Computed values

crystal & symmetry & case & functional & relative change in volume ΔV/V_0 [%] \\
\hline
ruthenium niobium nitride RuNbN2 & P3m1, trigonal & 3 GPa & PBE & -1.335 \\
lithium lead silicide Li2PbSi & P6_3/mmc, hexagonal & 1 GPa & PBEsol & -3.032 \\